Computed values

Within PBE0, O-site N (N_O) (3-fold site) in trigonal BaHfV₂O₈ (space group P3̄m1) (with 4.17% nitrogen) (remark: doubtful) is found to have a theoretical largest E_g near the Fermi energy of 3.022 eV. Within OFR2, a neutral Pt antisite on the Mg site (Pt_Mg) (next to 7 Pt and 1 Rh) in trigonal Mg₃RhPt₂ (space group P3̄m1) (supercell size: 48 atoms) is found to have an average DOS within approximately ±0.4 eV of the Fermi level of 0.301 states/eV per atom. A (110) slab of monoclinic CsNaMgO₂ (space group C2/c) (t_film = 10.0 Å) was studied in HSE, where its CBM depth below vacuum equals 0.67 eV. Within PBEsol+D3(BJ), a neutral In vacancy defect (v_In) (site 2 of 2) in trigonal In₂GaAl₃P₆ (space group P3m1) (supercell size: 36 atoms) (remark: doubtful) is found to have a total magnetization of the cell of 1.003 Bohr magnetons. tetragonal Ba₂Ga₃Sn₅ (space group P4̄m2) was studied in HSE, where its average DOS within approximately ±0.4 eV of the Fermi level equals 0.356 states/eV per atom. Within r²SCAN, a (001) slab of cubic V₄CuTe₈ (space group F4̄3m) (t_film = 10.7 Å) is found to have a mean nearest-neighbour (NN) spacing of 2.613 angstrom, an extent of the slab's atomic coordinates along the surface normal of 8.575 angstrom and a smallest interatomic separation of 2.562 angstrom. Within HSE, hexagonal PbAt₂ (space group P6₃mc) is found to have a theoretical band-gap energy of 2.11 eV. BaSrCrNbO6 (space group F-43m) was studied in r²SCAN-L (remark: not the ground state), where its maximum atom-resolved spin moment equals 2.670 Bohr magnetons. A neutral N vacancy defect (v_N) (site 2 of 3) in orthorhombic Ga₄N₃As (space group Pmn2₁) (32-atom supercell, referenced to the pure elements) was studied in HSE (remark: doubtful: it includes the strain energy of another functional's geometry), where its ΔE_f equals 3.13 eV. Within r²SCAN, a (001) slab of monoclinic Ca₅Pt₂ (space group C2/c) (t_film = 7.5 Å) is found to have a surface energy γ of 0.77 J m-2. Pd2SeS (space group P42) was studied in PET-MAD-S 1.6 (machine-learned potential), where its heat of formation equals -0.42 eV per atom. Al-site Ge (Ge_Al) (next to 6 Al, 3 Mo and 3 Nb) in trigonal NbMo₃Al₂C₂ (space group P3m1) (1 out of 8) was studied in PET-MAD-S 1.6 (machine-learned potential), where its substitution energy E_sub equals 0.18 eV. monoclinic SrYF₅ (space group C2/c) was studied in HSE, where its lattice constant a equals 4.294 angstrom, its cell length b equals 15.72 angstrom and its unit-cell parameter c equals 5.728 angstrom. S-site As (As_S) (site 2 of 3) in enargite-type Cu₃SbS₄ (1 out of 16) was studied in SOGGA11, where its average DOS within approximately ±0.4 eV of the Fermi level equals 0.339 states/eV per atom. A (001) slab of tetragonal CaCoF₄ (space group I4₁/a) (t_film = 5.5 Å) was studied in LDA (remark: doubtful: it includes the strain energy of another functional's geometry), where its surface energy γ equals 0.73 J m-2. Within GGA-PBEsol, CmCl3 (space group P63/m) is found to have a cell volume per atom of 23.9 A^3/atom. rhombohedral Ba₄Sr₃CaTe₈ (space group R3̄m) was studied in PET-MAD-S 1.6 (machine-learned potential), where its Voigt–Reuss–Hill shear modulus equals 19.57 GPa, its polycrystalline Young's modulus (Hill) equals 49.17 GPa, its C11 equals 58.13 GPa, its C12 equals 18.10 GPa, its C13 equals 24.40 GPa and its C33 equals 52.36 GPa. Within LDA, the (010) surface of Cu2GeS2Se (space group Imm2) (16.8 Å film) (remark: doubtful: it includes the strain energy of another functional's geometry) is found to have a surface energy γ of 0.64 J m-2. tetragonal Sc₄Ir₃Ag (space group P4/mmm) was studied in r²SCAN (remark: doubtful), where its average DOS within approximately ±0.4 eV of the Fermi level equals 0.406 states/eV per atom. Ga-site Ge (Ge_Ga) in hexagonal Zr₂Pt₂GaAl (space group P6̄m2) (1 out of 6) was studied in PET-OMat-S (machine-learned potential), where its substitution energy E_sub equals 0.17 eV. Within GGA-PBEsol, Ta2MoN3 (space group P-62m) is found to have a cell volume per atom of 11.0 A^3/atom. Within GGA-PBEsol, a (112̄0) slab of rhombohedral RuNiCu₂ (space group R3m) (t_film = 7.7 Å) is found to have a WF of 4.55 eV. Within mBEEF, neutral interstitial H (Hᵢ) in vacancy-ordered double perovskite Rb₂ZrCl₆ (space group Fm3̄m) (supercell size: 36 atoms) is found to have a total magnetization of the cell of 1 Bohr magnetons and a maximum atom-resolved spin moment of 0.488 Bohr magnetons. A neutral Ge vacancy defect (v_Ge) (4-fold site) in tetragonal Sr₂Pt₄NiGe₃ (space group P4̄m2) (30-atom supercell, referenced to the pure elements) was studied in GGA-PBEsol, where its ΔE_f equals 2.18 eV. Within r²SCAN, a (001) film of SrZn (about 12 Å thick) is found to have a WF of 2.76 eV. CsMnVCl6 (space group P312) was studied in r²SCAN+rVV10, where its magnetic moment per atom equals 0.78 μB per atom. Within BEEF-vdW, monoclinic Pd₆MnNiS₈ (space group P2/m) is found to have a magnetic moment per atom of 0.23 μB per atom. The (110) surface of CaIr2Sn2 (space group P4/nmm) (6.5 Å film) was studied in HSE (remark: doubtful: it includes the strain energy of another functional's geometry), where its surface energy γ equals 1.17 J m-2. A neutral Ti vacancy defect (v_Ti) (site 2 of 2) in monoclinic Ti₃Ta₃Si₄ (space group C2) (supercell size: 30 atoms) was studied in r²SCAN, where its average DOS within approximately ±0.4 eV of the Fermi level equals 0.436 states/eV per atom. SnSO5 (space group C2/c) was studied in r²SCAN, where its average distance from S to its 4 nearest neighbors equals 1.472 angstrom. Within GGA-PBEsol, Sc-site Lu (Lu_Sc) (site 2 of 2) in monoclinic Sc₆GeSe₂S₃ (space group C2/m) (1 out of 18) is found to have an average DOS within approximately ±0.4 eV of the Fermi level of 0.436 states/eV per atom. Zn-site Ag (Ag_Zn) in monoclinic Y₆RhZn (space group C2/m) (1 out of 4) was studied in r²SCAN, where its lattice constant a equals 7.011 angstrom, its cell length b equals 7.008 angstrom, its unit-cell parameter c equals 9.661 angstrom, its mean dopant–neighbour distance over the 8 closest atoms equals 3.028 angstrom and its ΔV_atom/V_atom equals 0.254 %.